Computed values

Cu₂MnSbS₄ (I4̄2m), V_Sb⁰, 32-atom supercell, referenced to the pure elements | MACE-MPA-0 (machine-learned potential) | defect formation enthalpy ΔH_f 0.9 eV
HfAuCu₄ (F4̄3m), V_Cu⁰, 24-atom supercell, referenced to the pure elements | optB86b-vdW (remark: doubtful: it includes the strain energy of another functional's geometry) | defect formation enthalpy ΔH_f 0.9 eV
TiTa₂NbC₄ (P4/mmm), Ti_Ta⁰, 32-atom supercell, referenced to the pure elements | r²SCAN | defect formation enthalpy ΔH_f -0.7 eV
BaPtPdIn2 (P4/nmm), neutral In vacancy (4-fold site), 30-atom cell, from the pure elements | r²SCAN | defect formation enthalpy ΔH_f 1.9 eV